4H-silicon carbide, tantalum interstitial defect, polytype 4H, defect charge +3, defect conc. 1E20/cm3, temp. 300 K, RTA, excl. free-carrier scattering; r2SCAN + T-matrix and Boltzmann transport (remark: this method missed its lab check on dopants that give free carriers; the defect's scattering is probably a little low); phonon frequency f_50 at 50% of the accumulated κ_ph: 2.1 THz; MFP below which phonons contribute 50% of the lattice thermal conductivity: 900 nm